Calculated properties

HSE06 run on nitrogen-on-oxygen substitutional defect in InGaZnO4 (amorphous, 270 K/ps cooling), oxygen site, original nearest neighbors: Zn 1.93 Å, In 2.06 Å, In 2.13 Å (remark: a learned potential made the glass; not checked against measurements, and a related check on crystals missed; a single hole may be bound too weakly; one site in one model; includes a lasting rearrangement of the glass) finished: (0/+1) level's depth below the conduction band minimum = 0.93 eV, (0/+1) level relative to the valence band maximum = 1.51 eV
ωB97M-V//r2SCAN+rVV10 run on amorphous SiO2 surface with an OH density of 4.1 nm⁻², reaction C4H11O3Si* + H* → Si(nBu)(OH)3 at a full inhibitor layer of butyltrihydroxysilane (bound by Si(nBu)(OH)3 + H* → SiC4H11O2* + H2O; 2.8 per nm²), 1.45 nm² of surface per supercell (remark: r2SCAN+rVV10 missed its lab check on layers' densities and losses; one patch of a glass that a learned potential made; the slab has a lower form) finished: reaction energy with products adsorbed = 1.61 eV, ΔE_rxn to the separated products = 3.02 eV, by-product desorption energy = 1.41 eV
r2SCAN run on molybdenum impurity at the CSL Σ7 (21-30)[0001] symmetric tilt boundary in close-packed hexagonal ruthenium, on the Ru site under the strongest compression, 1 solute/0.61 nm² (remark: this method missed its lab check) finished: E_seg relative to a substitutional site in bulk Ru (negative if bound) = -0.16 eV